Computed values

Task: estimate the r2SCAN on HSE06 geometries result for a Pt–As defect pair (Pt_Si–As_Si) in silicon-I (charge 0, spin 1/2, about Cs symmetry, nucleus: Si with 1 Pt at 2.33 Å and 3 Si at 2.33 to 2.40 Å, 2.33 Å from the atom with the most spin, mean of 2 alike).
Answer: Voronoi spin population of the atom 0.152 electrons

Task: estimate the DFT (r2SCAN) result for a Mg–C defect pair (Mg_Al–C_Al) in alpha-alumina (R3̄c, #167) (charge 0, atom: O with 1 C at 1.28 Å, 1 Mg at 2.04 Å and 1 Al at 2.22 Å, 1.3 Å from the defect).
Answer: net Bader charge on O in the ground state -1.36 e and O Bader charge variation ΔQ with respect to the perfect lattice 0.31 e

Task: estimate the DFT (r2SCAN) result for a Ga atom (neighbours O at 1.83, 1.84 and 1.85 Å; H at 1.52 Å; nearest metal Ga at 2.97 Å; 1.52 Å from the defect) at an O vacancy holding one H (charge -1; as H on metal; the missing O was bonded to 1 In, 2 Ga and 1 Zn; nearest metals Zn at 1.6 Å, In at 2.0 Å, Ga at 2.3 Å, In at 3.2 Å and Ga at 3.4 Å) in low-density non-crystalline InGaZnO₄ (mass density 5.24 g/cm³) (remark: such values missed their lab check; a learned potential made the glass; it may ionize in a larger cell; metals trap two of the electrons, and in HSE06 such forms are almost never as stable as charge +1).
Answer: quadrupole interaction constant C_Q of the ⁷¹Ga nucleus -21.6 MHz and asymmetry parameter η of the electric field gradient tensor 0.56

Task: estimate the optB88-vdW//rev-vdW-DF2 result for RuO(cymene) adsorbed on Ru(10-15) (cymene: p-cymene) (remark: the same calculation in rev-vdW-DF2 missed its lab check; a bond is so stretched that an adsorbate may be little more than its pieces).
Answer: E_f (vs. Ru(s), CH₄(g), H₂O(g), H₂(g)) 5.79 eV